Computed values

Nb2ReZn (P4/mmm) | HSEsol | lowest optical phonon at the zone centre (negative if imaginary): 143.7 cm⁻¹